DFT results

Calculations on C$_{2}$CuFe$_{7}$ (P4/mmm, #123) with PET-OMat-S (machine-learned potential) yield a shear modulus (Hill average) of 66.50 GPa, a Young's modulus (Hill average) of 179.2 GPa, an elastic constant C11 of 288.1 GPa, an elastic constant C12 of 177.8 GPa, an elastic constant C13 of 121.8 GPa and an elastic constant C33 of 339.4 GPa.
Experiment gives GaN (P63mc) a shear modulus of 121 GPa (hexagonal, Voigt average of measured single-crystal stiffnesses), a Young's modulus of 308 GPa (single crystal), a C11 of 390 GPa (298 K), a C12 of 145 GPa (wurtzite, single crystal, bulk), a C13 of 106 GPa (wurtzite, single crystal, bulk) and a C33 of 398 GPa (wurtzite). With Stillinger-Weber (force field), we obtain for wurtzite GaN (P63mc) a shear modulus (Hill average) of 105.7 GPa, a Young's modulus (Hill average) of 270.8 GPa, an elastic constant C11 of 353.5 GPa, an elastic constant C12 of 140.0 GPa, an elastic constant C13 of 124.0 GPa and an elastic constant C33 of 369.5 GPa.
With PET-OMAD-S (machine-learned potential), we obtain for B1 indium nitride a shear modulus (Hill average) of 99.70 GPa, a Young's modulus (Hill average) of 250.7 GPa, an elastic constant C11 of 270.5 GPa, an elastic constant C12 of 122.7 GPa, an elastic constant C44 of 121.8 GPa and a Poisson's ratio (Hill average) of 0.257.
Calculations on Ru$_{2}$S$_{7}$Sr$_{3}$ (C2/m, #12) with PET-OMat-S (machine-learned potential) yield a shear modulus (Hill average) of 19.51 GPa, a Young's modulus (Hill average) of 52.95 GPa, a Poisson's ratio (Hill average) of 0.357, a longitudinal speed of sound in a polycrystal of 4.492 km/s, a transverse speed of sound in a polycrystal of 2.117 km/s and an elastic Debye temperature of 253.5 K.
Calculations on O$_{8}$SiSn$_{3}$ (Immm, #71) with rigid-ion Morse (force field) yield a shear modulus (Hill average) of 114.6 GPa, a Young's modulus (Hill average) of 294.1 GPa, a Poisson's ratio (Hill average) of 0.283, a longitudinal speed of sound in a polycrystal of 7.688 km/s, a transverse speed of sound in a polycrystal of 4.227 km/s and an elastic Debye temperature of 629.7 K.
Calculations on AlAs$_{3}$Ga$_{2}$ (I$\bar{4}$m2, #119) with LDA yield a shear modulus (Hill average) of 43.24 GPa, a Young's modulus (Hill average) of 108.4 GPa, an elastic constant C11 of 139.1 GPa, an elastic constant C12 of 27.32 GPa and an elastic constant C13 of 53.18 GPa.
Calculations on CoFeNiPt (Pmmm, #47) with PET-OMat-S (machine-learned potential) yield a shear modulus (Hill average) of 96.43 GPa, a Young's modulus (Hill average) of 245.1 GPa, a Poisson's ratio (Hill average) of 0.271, a longitudinal speed of sound in a polycrystal of 4.984 km/s, a transverse speed of sound in a polycrystal of 2.795 km/s and an elastic Debye temperature of 400.2 K.
With SevenNet-l3i5+D3(BJ) (machine-learned potential), we obtain for CsNaO8I2 (R-3m) a shear modulus (Hill average) of 6.79 GPa, a Young's modulus (Hill average) of 17.72 GPa, an elastic constant C11 of 28.48 GPa, an elastic constant C12 of 8.52 GPa, an elastic constant C13 of 5.03 GPa and an elastic constant C33 of 42.90 GPa.
With r²SCAN, we obtain for CuPt-type GaInP$_{2}$ a shear modulus (Hill average) of 42.99 GPa, a Young's modulus (Hill average) of 108.4 GPa, an elastic constant C11 of 137.8 GPa, an elastic constant C12 of 45.58 GPa and an elastic constant C13 of 39.06 GPa.
Calculations on C$_{5}$MoTa$_{4}$ (R$\bar{3}$m, #166) with PET-OMat-S (machine-learned potential) yield a shear modulus (Hill average) of 175.2 GPa, a Young's modulus (Hill average) of 444.2 GPa, an elastic constant C11 of 537.1 GPa, an elastic constant C12 of 190.7 GPa, an elastic constant C13 of 228.5 GPa and an elastic constant C33 of 496.5 GPa.
Calculations on SnGe2O6 (C2) with MACE-MPA-0 (machine-learned potential) yield a shear modulus (Hill average) of 16.67 GPa, a Young's modulus (Hill average) of 41.19 GPa, a Poisson's ratio (Hill average) of 0.235, a longitudinal speed of sound in a polycrystal of 3.376 km/s, a transverse speed of sound in a polycrystal of 1.986 km/s and an elastic Debye temperature of 261.6 K.
With PET-OMat-S (machine-learned potential), we obtain for ZrCr3N4 (Cmmm) a shear modulus (Hill average) of 132.5 GPa, a Young's modulus (Hill average) of 328.3 GPa, a Poisson's ratio (Hill average) of 0.239, a longitudinal speed of sound in a polycrystal of 7.760 km/s, a transverse speed of sound in a polycrystal of 4.544 km/s and an elastic Debye temperature of 700.7 K.
Calculations on AlNbRu$_{2}$ (P4/mmm, #123) with SevenNet-l3i5 (machine-learned potential) yield a shear modulus (Hill average) of 67.95 GPa, a Young's modulus (Hill average) of 187.1 GPa, an elastic constant C11 of 273.9 GPa, an elastic constant C12 of 233.2 GPa, an elastic constant C13 of 220.8 GPa and an elastic constant C33 of 413.8 GPa.
With SevenNet-l3i5 (machine-learned potential), we obtain for GeHf$_{2}$Si$_{3}$V$_{2}$ (Pm, #6) a shear modulus (Hill average) of 57.84 GPa and a Young's modulus (Hill average) of 152.4 GPa.
With SevenNet-l3i5 (machine-learned potential), we obtain for ZrIr4Zn (F-43m) a shear modulus (Hill average) of 49.78 GPa, a Young's modulus (Hill average) of 140.0 GPa, an elastic constant C11 of 278.7 GPa, an elastic constant C12 of 232.8 GPa and an elastic constant C44 of 83.11 GPa.
With SevenNet-0 (machine-learned potential), we obtain for L12 InMg$_{3}$ a shear modulus (Hill average) of 7.02 GPa, a Young's modulus (Hill average) of 19.83 GPa, an elastic constant C11 of 50.76 GPa, an elastic constant C12 of 31.69 GPa, an elastic constant C44 of 5.70 GPa and a Poisson's ratio (Hill average) of 0.413.